{"formula": "5-layer stack of BN in Ab Bc Ab Ca Ab stacking", "case": "stacking listed bottom to top, anions in uppercase", "xc": "r2SCAN+rVV10", "remark": "not checked against measurements", "⟨φ⟩_5 − ⟨φ⟩_4 (layer averages of the electrostatic potential at the atoms, numbered from the lowest layer) [mV]": 90.2, "upward e⁻ transfer (layer 4 → layer 5) [×10¹² cm⁻²]": -2.99}
{"formula": "5-layer stack of WSe2 in AbA BcB CaC AcA CaC stacking", "case": "stacking listed bottom to top, anions in uppercase", "xc": "r2SCAN+rVV10", "remark": "not checked against measurements", "⟨φ⟩_5 − ⟨φ⟩_4 (layer averages of the electrostatic potential at the atoms, numbered from the lowest layer) [mV]": -7.3, "upward e⁻ transfer (layer 4 → layer 5) [×10¹² cm⁻²]": 0.10}